{"formula": "CaIr4P3", "sg": "P4/mmm, No. 123", "xc": "r2SCAN", "mean interband ε2 from 800 to 2500 nm": 16}
{"formula": "CaYPd2Si4", "sg": "Amm2, No. 38", "xc": "r2SCAN", "mean interband ε2 from 800 to 2500 nm": 25}
{"formula": "Ba2Mg4Sn3Bi", "sg": "P-4m2", "xc": "r2SCAN", "mean interband ε2 from 800 to 2500 nm": 8.2}
{"formula": "PtRhO4", "sg": "P2/m, No. 10", "xc": "r2SCAN", "mean interband ε2 from 800 to 2500 nm": 8.4}
{"formula": "MgRu4Sn6", "sg": "I-42m, No. 121", "xc": "r2SCAN", "mean interband ε2 from 800 to 2500 nm": 17}
{"formula": "Ag3Zn", "sg": "I4/mmm, No. 139", "xc": "r2SCAN", "mean interband ε2 from 800 to 2500 nm": 7.5}
{"formula": "La2PdTe", "sg": "Cmcm", "xc": "r²SCAN+rVV10", "mean interband ε2 from 800 to 2500 nm": 26}
{"formula": "Y2Co3Ru", "sg": "P63/mmc", "xc": "r2SCAN", "mean interband ε2 from 800 to 2500 nm": 45}
{"formula": "CuAu6In", "sg": "P4/mmm", "xc": "r2SCAN", "mean interband ε2 from 800 to 2500 nm": 17}
{"formula": "BaZn2GaGe", "sg": "I4mm, No. 107", "xc": "r2SCAN", "mean interband ε2 from 800 to 2500 nm": 19}
{"formula": "Nb2RhGa", "sg": "Pmmm, No. 47", "xc": "r2SCAN", "mean interband ε2 from 800 to 2500 nm": 36}
{"formula": "Rh2GeAs", "sg": "Pmc21, No. 26", "xc": "r2SCAN", "mean interband ε2 from 800 to 2500 nm": 14}
{"formula": "Pd3Cu4Au", "sg": "P4/mmm, No. 123", "xc": "r2SCAN", "mean interband ε2 from 800 to 2500 nm": 33}
{"formula": "NiCo3Se8", "sg": "C2/m", "xc": "r²SCAN+rVV10", "mean interband ε2 from 800 to 2500 nm": 26}
{"formula": "TiAs2", "sg": "C2/m, No. 12", "xc": "r2SCAN", "mean interband ε2 from 800 to 2500 nm": 37}
{"formula": "SrCaAu", "sg": "I4mm, No. 107", "xc": "r2SCAN", "mean interband ε2 from 800 to 2500 nm": 18}